DFT-PBEsol gives V$_{2}$AlC MAX phase (space group P6$_{3}$/mmc) a mean density of states in a window of roughly ±0.4 eV centred on E$_{F}$ of 0.543 states/eV per atom.
RPA@r²SCAN gives CaLaTeSe (space group P4/mmm) (1 + 1 superlattice) a ΔE$_{f}$ of -1.87 eV/atom.
DFT-r2SCAN predicts that ordered In$_{0.75}$Ga$_{0.25}$Te$_{0.5}$S$_{0.5}$ (space group Pm) (remark: doubtful: it includes the strain energy of another functional's geometry) has a ΔE$_{f}$ of -0.50 eV/atom.
SevenNet-l3i5 (machine-learned potential) gives CdHgOTe (space group P$\bar{4}$) (2 + 2 superlattice) (remark: doubtful: it relaxed to a cell whose proportions differ from the given one's by over 8%) a ΔE$_{f}$ of -0.40 eV/atom.
HSE06+BSE gives ordered SrMg$_{0.5}$Zn$_{0.5}$PF (space group P2$_{1}$/m) (2 + 2 superlattice) a median optical excitation energy of 4.832 eV.
MS-B86bl gives NiB (space group Cmcm) a mean density of states in a window of roughly ±0.4 eV centred on E$_{F}$ of 0.295 states/eV per atom.
DFT-r2SCAN gives AgAuIn$_{4}$ (space group P4/nbm) (1 + 1 superlattice) a cell volume per atom of 22.3 Å³/atom.
DFT-r2SCAN gives Y$_{2}$Co$_{3}$RuSi$_{2}$Ge$_{2}$ (space group Pm) (2 + 2 superlattice) (remark: doubtful) a cell volume per atom of 15.6 Å³/atom.
HISS gives Ca2Pd4SnGeSi2 (space group P4mm) (1 + 1 superlattice) a cell volume per atom of 18.9 Å³/atom.
DFT-r2SCAN gives ordered PdAl$_{0.5}$Ga$_{0.5}$ (space group P4/mmm) (2 + 2 superlattice) a ρ$_{calc}$ of 8.943 g/cm³, a mean nearest-neighbor separation of 2.643 angstrom, a cell parameter a of 3.060 angstrom, a lattice constant c of 12.28 angstrom, an average bond length from Al to its 8 closest atoms of 2.637 angstrom and an average bond length from Ga to its 8 closest atoms of 2.669 angstrom.
PBEsol0 predicts that Sr6SnSiO2 (space group P4/mmm) (2 + 2 superlattice) has a cell volume per atom of 25.6 Å³/atom.
DFT-HSE06 gives TaMoCr$_{2}$C$_{2}$ (space group Pm) a cell volume per atom of 11.2 Å³/atom.